{"compound": "C12H19Ga", "space_group": "P-1", "method": "r2SCAN+rVV10", "average volume per atom [Å³/atom]": 9}
{"compound": "SrCaPd5As2", "space_group": "P4/mmm", "method": "DFT-r2SCAN", "average volume per atom [Å³/atom]": 19}